Crystal; Symmetry; Functional; Volume [Å³/atom]
ScB3N4; P-6m2; PBE+D3(BJ); 10.6